compound & system & method & remark & threshold energy for recoil ejection [eV] & ratio of the threshold recoil energy Tth to the fixed-atom removal energy E_rem \\
\hline
H/Si(100)-(2×1) (1 H per dimer atom, then H → Br at 5.1 nm⁻²) & recoil ejection of Br from the surface, Br knocked outward at 0° to the surface normal, no atom higher, 1 Br-Si bond to the substrate, 1.18 nm² supercell at 0 K & r2SCAN molecular dynamics & this method missed its lab check on differences between elements' cohesive energies & 4.81 & 1.34 \\